[DFT-r2SCAN] As1 B2 Sb1 (P-4m2), (001)-plane biaxial strain: -2%: atomic volume = 15.4 A^3/atom
[rev-vdW-DF2] Bi1 Ge1 Sb3 Te7 (P3m1), (0001)-plane biaxial strain: -2.4%: atomic volume = 31.3 A^3/atom